Computed values

## F-decorated V_O near the interface between amorphous Al2O3 and the (-201) face of β-Ga2O3, 1.0 Å deep in a-Al2O3, measured from interface 2
HISS results
remark: one site in one model; shallow levels aren't counted
stable charge across the gap of β-Ga2O3: 1 e